DFT results

r2SCAN run on Au3In on 3C-SiC(110) finished: interface energy = 1.92 J/m^2